Computed values

crystal	case	functional	remark	result
2H-tungsten diselenide	Ti interstitial defect	DD-RSH-CAM	-	distance between Ti and its nearest neighbor Se in the +2 charge state 2.60 Å; distance between Ti and its nearest neighbor Se in the +1 charge state 2.60 Å; distance between Ti and its nearest neighbor Se in the 0 charge state 2.60 Å
α-arsenic triselenide	Ti interstitial defect	r2SCAN+rVV10	-	distance between Ti and its nearest neighbor Se in the +4 charge state 2.39 Å; distance between Ti and its nearest neighbor Se in the +3 charge state 2.44 Å; distance between Ti and its nearest neighbor Se in the +2 charge state 2.63 Å; distance between Ti and its nearest neighbor Se in the 0 charge state 2.42 Å; distance between Ti and its nearest neighbor Se in the -2 charge state 2.44 Å
α-germanium selenide	Ti interstitial defect	r2SCAN+rVV10	this charge state isn't settled	distance between Ti and its nearest neighbor Se in the +4 charge state 2.42 Å; distance between Ti and its nearest neighbor Se in the +3 charge state 2.52 Å; distance between Ti and its nearest neighbor Se in the +2 charge state 2.40 Å; distance between Ti and its nearest neighbor Se in the +1 charge state 2.50 Å; distance between Ti and its nearest neighbor Se in the -1 charge state 2.49 Å